First-principles data

| Compound | Space group | Case | Method | Remark | Result |
|---|---|---|---|---|---|
| an extra Cs atom in amorphous Si2N2O | - | charge +1, mean over cells | HSE06 on r2SCAN geometries | not checked against measurements; a learned potential made the glass; the guest binds to a flaw of the glass in some cells; the glass settles at the lowest site, which raises the barrier; a lower path may be missing | overall barrier to travel 10 Å from the most stable position 7.29 eV |
| reactant complex (RC) of the protolysis YCl3(g) + HCOOH(g) → Y(HCOO)Cl2(g) + HCl(g) | - | singlet state | PBE0-D3(BJ)//ωB97X-D3(BJ) | not checked against measurements | relative enthalpy ΔH at 298 K (isolated reactants taken as zero) -150.5 kJ mol⁻¹ |
| HfZrO4 | Pc | Al on Zr's site next to a vacancy of O, polar orthorhombic phase, Hf and Zr in alternate (001) planes, charge 0, spin 1/2, on the O site with 2 Hf and 2 Zr at a mean 2.19 Å, about C1 symmetry, nucleus: O with 2 Hf at 2.06 to 2.07 Å and 1 Zr at 2.17 Å, 5.12 Å from the atom with the most spin | r2SCAN on HSE06 geometries | in a test radical the isotropic part was over 25% off the all-electron value | ¹⁷O Fermi contact term -8.97 MHz; anisotropic ¹⁷O hyperfine coupling constant b (A∥ = a + 2b) -1.97 MHz |
| zero-bias junction of w-Ga0.67Sc0.33N(0001) with Si-terminated CoSi2(111) on both sides | - | 8 cation planes, ordered alloy with zigzag chains of the minority cation, fluorite-type CoSi2 strained to the film, abrupt single-domain model | RPBE on r2SCAN+rVV10 geometries | the same calculation in HSE06 missed its lab check | n-type Schottky barrier with polarisation pointing away from the interface 0.76 eV; electron Schottky barrier height with polarization pointing toward the interface 1.34 eV; φBp at the interface where P points from the electrode into the film 2.44 eV; Φp (P pointing toward the interface) 1.85 eV |
| bare In0.5Ga0.5As(110) | - | surface In atom (bonded to 3 As, and to I of the adsorbate; 0.3 Å below the adsorbate-free surface's top heavy atom) beside reacted SiH2I2 (split into H2ISi (on As) and I (on In)), coverage 0.69 per nm² | PBEsol ΔSCF on r2SCAN+rVV10 geometries | its lab check passed, but had no case like this; the alloy is an ordered stand-in; its calibration, in a metal, may not carry over; other products may be lower | In 3d5/2 binding energy (referenced to the vacuum level of the adsorbate-free surface, calibrated to one measured line) 449.11 eV |
| CoF2(110) slab | - | reaction Co* + F* + Sn(acac)2(g) → Co(acac)* + SnF(acac)(g) at a top Co atom (originally bonded to 5 F), 1.25 nm² supercell | RPBE//r2SCAN+rVV10 | not checked against measurements; its electronic state is in doubt | energy change on ligand uptake -0.34 eV |
| a free-standing (001) film of 6 cation layers cut from monoclinic (P21/c) Hf0.5Zr0.5O2 | - | Hf and Zr in alternate planes, 2×1 cell, bare, doped with 1 Ba for Hf and 1 O vacancy per 53 Å² cell, dopants in the outermost cation layer at the face with the lower vacuum level before doping | r2SCAN on r2SCAN+rVV10 geometries | not checked against measurements; includes a lasting rearrangement of the host | solution energy per barium atom from rock-salt BaO, releasing monoclinic HfO2 -1.702 eV per Ba; doping-induced change in the vacuum-level step (face with the higher undoped vacuum level minus face with the lower) 1.79 eV |
| interstitial O atom near the interface of an Al2O3 layer on Ge(001) | - | 1.5 Å into the Ge from interface 2, the lower (001) face of Ge against Al2O3, bonded to 2 Ge at charge 0, bonded to 1 Al + 2 Ge at charge -2 | DFT-HSE06 | one site in one model; shallow levels aren't counted | stable charge state throughout the Ge band gap 0.00 e |
| product complex of the gas-phase protolysis Pt(CH3)3Cp + HCl → Pt(CH3)3Cl + CpH | - | singlet state | r2SCAN-D4//ωB97X-D3(BJ) | not checked against measurements | relative enthalpy ΔH at 298 K (isolated reactants taken as zero) -38.6 kJ mol⁻¹ |
| otherwise clean (110)-oriented InAs surface | - | reaction SH* → S* + H* (decomposition of an adsorbed fragment; the group's H moves to a surface As atom that is three or more bonds from its site, and its S atom bonds to a surface In atom that is two bonds from its site) at two bonded surface atoms (In-SH and As-H), 1.57 nm² supercell | r2SCAN+rVV10 | not checked against measurements | reaction energy 0.91 eV; reaction energy to the product at the most stable site found 0.74 eV |
| cubic yttrium(III) oxide | - | N–N complex (N_O–N_O), charge +2, spin 1, about C2 symmetry, nucleus: O with 4 Y at 2.28 to 2.32 Å, 2.92 Å from the atom with the most spin, mean of 2 alike | PBEsol on HSE06 geometries | - | ¹⁷O Fermi contact term -1.82 MHz; anisotropic ¹⁷O hyperfine coupling constant b (A∥ = a + 2b) -1.66 MHz; quadrupolar coupling constant χ of oxygen-17 -0.83 MHz; Voronoi atomic spin population ρ 0.021 electrons |
| hexagonal Ta2AlC | P6_3/mmc | substitutional bismuth on the aluminum site | DFT-r2SCAN | not checked against measurements; may not be converged with the cell's size | Bi impurity formation energy, referenced to bulk Bi and bulk Al 2.22 eV |
| reaction Zn(C2H5)2* → Zn(C2H5)* + C2H5* on Mo(110) precovered with 2.3 (Cp) per nm² | - | supercell area of 1.75 nm² | optB88-vdW//rev-vdW-DF2 | the same calculation in rev-vdW-DF2 missed its lab check on clean surfaces' barriers; no saddle was found on the path | top of the proposed energy profile, referenced to the adsorbed reactant 0.10 eV; E_max of the proposed path vs. gas-phase reactant -1.50 eV |
| amorphous phase of In-Ga-Zn-O with 3:2:1 cation stoichiometry | - | O atom (bonded to 2 In and 2 Ga; 3.70 Å from the defect) at interstitial H (charge -1; as H on metal; nearest metals In at 1.8 Å, In at 1.9 Å, Zn at 3.0 Å, In at 3.2 Å and Ga at 3.2 Å) | LAK on r2SCAN geometries | such values missed their lab check; a learned potential made the glass; usually not the lowest form at this charge; includes a lasting rearrangement of the glass; the sign means little, as η is near 1 | ¹⁷O QCC (C_Q) 2.34 MHz |
| hydroxylated hexagonal La2O3(0001), with 10.0 OH per nm² | - | C atom (in C4H12N2Zr; bonded to 3 H and N; one of 4 alike) of the adsorbed product of the step O-H* + O-Zr(NMe2)3* → (O)2Zr(NMe2)2* + HNMe2 (earlier: Zr(NMe2)4 binds at O-H and loses NMe2 as HNMe2), coverage 0.83 per nm² | PBEsol ΔSCF on r2SCAN+rVV10 geometries | not checked against measurements; one of several forms of this termination; the surface is metastable, as it has a lower form; the product may have lower forms; a little less sure, as it converged slowly | core-electron binding-energy shift, C 1s, relative to C bonded to 3 H and N in Zr(NMe2)4 gas, averaged over 8 such sites -1.78 eV |
| gas-phase abstraction reaction of SiH2I2 with SiCl3 to give SiH2I and SiCl3I | - | - | CCSD(T)//ωB97X-D3(BJ) | - | ΔH_rxn at 298 K -3.2 kJ mol⁻¹ |
| tetragonal rutile stannic oxide | - | vacancy–Ga complex (V_O–Ga_Sn), charge +2, spin 1/2, about Cs symmetry, nucleus: O with 1 Ga at 1.96 Å and 2 Sn at 2.11 Å, 2.74 Å from the atom with the most spin, mean of 2 alike | r2SCAN on HSE06 geometries | in a test radical the isotropic part was over 25% off the all-electron value | ¹⁷O Fermi contact term -7.39 MHz; anisotropic ¹⁷O hyperfine coupling constant b (A∥ = a + 2b) -9.04 MHz |
| gas-phase ion-pair formation e⁻ + Ga(NH2)(NHtBu)2 → Ga(NH2)(NHtBu)⁻ + NHtBu⁺ (rearranged) + e⁻ | - | - | r2SCAN-D4//ωB97X-D3(BJ) | not checked against measurements | thermochemical onset at 0 K 6.84 eV |
| niobium mononitride | P-6m2, no. 187 | Mn dissolved, rich limits from the elemental reference phases or the onset of spontaneous vacancy formation, neglecting secondary compound phases | DFT-r2SCAN | not checked against measurements | equilibrium Ea for interstitial diffusion from the ground-state site, Nb-rich 7.91 eV; equilibrium Ea for interstitial diffusion from the ground-state site, N-rich 10.56 eV |
| O-decorated As vacancy near the Al2O3 interface on the As-terminated In0.5Ga0.5As(001) surface | - | d = 1.1 Å into In0.5Ga0.5As, interface 1: upper As-term. In0.5Ga0.5As(001)/Al2O3 | DFT-r2SCAN | one site in one model; includes a wider rearrangement of the stack; not checked against measurements | binding energy Eb referenced to an isolated O atom, positive for a bound state, with the defect charge unchanged at -1 7.48 eV |
| the reaction Ru(CH2CHCHCH2)(CO)3* → Ru(CO)3* + CH2CHCHCH2* on Ru(0001) precovered with 7.5 CO per nm² | - | 1.59 nm² cell | harmonic transition-state theory on r2SCAN+rVV10//rev-vdW-DF2 | the same calculation in rev-vdW-DF2 missed its lab check on clean surfaces' barriers; the saddle has no imaginary mode on a rigid slab; may be too fast, as any rise to the separated fragments isn't counted | 200 °C forward rate constant, log10(k/s⁻¹) 0.0; 300 °C forward rate constant, log10(k/s⁻¹) 2.5; 400 °C forward rate constant, log10(k/s⁻¹) 4.2; base-10 logarithm of the reaction probability per incident gas molecule at 300 °C, if not blocked by the layer 0.0 |
| 4H-carborundum | P6_3mc, no. 186 | O–P complex (O_i–P_Si), 4H polytype, charge -1, Cs symmetry, local vibrational mode: the 3rd highest of 5, in a phonon gap | HSE06 at r2SCAN's lattice | its lab check passed, but had no case like this | harmonic vibrational wavenumber 674 cm^-1 |
| monoclinic hafnium dioxide | P2_1/c, no. 14 | vacancy–Al complex (V_O–Al_Hf), at the O site with 4 Hf neighbors (average distance 2.20 Å), spin moment 0 μB in the -1 charge state and 1 μB in the -2 charge state | DD-r2SCAN | the pair isn't bound at some charges | total mass-weighted distortion ΔQ (-1/-2) 2.46 amu^½ Å; maximum atomic displacement between charge states -1 and -2 0.18 Å |
| SiCl2SiCl3 on (131)-oriented C54 TiSi2 with a mixed Si/Ti terminating layer (crystal axes chosen so that a < b < c) | - | - | rev-vdW-DF2 | some starts fell apart, so it may be short-lived | Bader net charge Q_ads -0.82 e; ΔWF on adsorption, 1.11 nm² per adsorbate 0.59 eV; highest harmonic wavenumber of the adsorbate 548 cm^-1 |
| gallium zinc oxide (amorphous, 1 Ga per 1 Zn) | - | Ga atom (bonded to 4 O; 2.20 Å from the defect) at an O vacancy (charge +2; the missing O was bonded to 2 Ga and 1 Zn; nearest metals Ga at 2.0 Å, Ga at 2.1 Å, Zn at 2.1 Å, Ga at 2.2 Å and Ga at 3.2 Å) | DFT-r2SCAN | such values missed their lab check; a learned potential made the glass; includes a lasting rearrangement of the glass | ⁷¹Ga quadrupole coupling constant (C_Q) -21.0 MHz; EFG asymmetry parameter η 0.63 |
| vapor-phase conversion of HfF4 and SiH(CH3)3 into HfHF3 and SiF(CH3)3 by exchange of ligands | - | - | ωB97X-D3(BJ) | - | entropy of the singlet transition state relative to the separated reactants at 298 K and 1 bar -160.2 J/(mol K); ΔZPVE from the separated reactants to the singlet TS 4.1 kJ mol⁻¹ |
| reaction Ru(PF3)2* → Ru(PF3)* + PF3* on Ru/Si-terminated CsCl-type RuSi(110) precovered with 6.2 P per nm² | - | supercell area of 0.97 nm² | RPBE//rev-vdW-DF2 | this method puts whole depositions too far uphill; the surface itself rearranges; the layer rearranges into a higher form than its reference, and a lower one may exist | surface reaction energy ΔE, each adsorbate in its own cell 0.43 eV |
| indium(III) phosphide | - | vacancy–N complex (V_In–N_P), charge -3, C3v symmetry, local vibrational mode: the 2nd highest of 2, in a phonon gap | DFT-r2SCAN | its lab check passed, but had no case like this; less sure, as it changed much with one k-point | harmonic vibrational wavenumber 226 cm^-1; harmonic LVM frequency (defect nitrogen as ¹⁵N instead of ¹⁴N) 222 cm^-1 |
| (CH3)3CNH2(a) → CH3C(CH3)CH3(a) + NH2(a), HfN(100), Hf/N termination | - | - | r2SCAN+rVV10//rev-vdW-DF2 | the same calculation in rev-vdW-DF2 missed its lab check | Ea from the adsorbed reactant 1.20 eV; Ea,app (from the gas-phase reactant) -0.25 eV |
| WF6 (g) + 6 Al(CH3)3 (g) = W (s) + 6 Al(CH3)2F (g) + 3 C2H6 (g) | - | - | RPBE//rev-vdW-DF2 | this method missed its lab check, putting depositions too far uphill | ΔE_rxn (electronic) -7.44 eV; Gibbs free energy change at 200 °C for gaseous reactants and products each at 1 bar -8.23 eV; Gibbs free energy change at 300 °C for gaseous reactants and products each at 1 bar -8.44 eV; Gibbs free energy change at 400 °C for gaseous reactants and products each at 1 bar -8.64 eV |
| Co atom inserted into amorphous ZnSnO3 | - | +3 charge state, Fermi level at the middle of the gap, averaged over supercells using the most stable site in each | r2SCAN+rVV10 on r2SCAN geometries | not checked against measurements; a learned potential made the glass | insertion energy relative to bulk Co -1.76 eV; incorporation energy relative to an isolated Co atom -6.65 eV |
| the reaction SiH4* → SiH3* + H* on Si-terminated tetragonal WSi2(112) precovered with 4.8 CH3 per nm² | - | 1.24 nm² cell | harmonic transition-state theory on RPBE//rev-vdW-DF2 | the saddle is mainly another motion than the bond's breaking | log10 of the site-normalized backward rate constant in s⁻¹ at unit coverages, 300 °C 4.0; base-10 logarithm of the reaction probability per incident gas molecule at 300 °C, if not blocked by the layer -16.8 |